Calculated properties

| Crystal | Case | Functional | Remark | Result |
|---|---|---|---|---|
| amorphous InGaZnO_x (In/Ga/Zn molar ratio 1/2/1) | O atom (bonded to 1 In, 2 Ga and 1 Zn; 3.45 Å from the defect) at an O vacancy holding one H (charge -1; as H on metal; the missing O was bonded to 1 Ga and 3 Zn; nearest metals Zn at 1.7 Å, Zn at 1.8 Å, Zn at 2.3 Å, Ga at 2.8 Å and In at 3.5 Å) | HSE06 on r2SCAN geometries | such values missed their lab check; a learned potential made the glass; metals trap two of the electrons, and in HSE06 such forms are almost never as stable as charge +1; the sign means little, as η is near 1 | quadrupole coupling C_Q of ¹⁷O -1.58 MHz |
| a-InGaZnO4 (low density, 4.75 g/cc) | O atom (bonded to 3 In; 3.88 Å from the defect) at an O vacancy holding two H (charge 0; as two H on metals; the missing O was bonded to 2 In and 1 Ga; nearest metals Ga at 1.9 Å, In at 2.3 Å, In at 2.3 Å, In at 3.5 Å and Zn at 4.0 Å) | DFT-r2SCAN | not checked against measurements; a learned potential made the glass; with the core hole its sign may differ | initial-state O 1s binding-energy shift (relative to its element's mean in the defect-free film) -0.36 eV; initial-state O 1s binding-energy shift (relative to the same atom without the defect) 0.10 eV |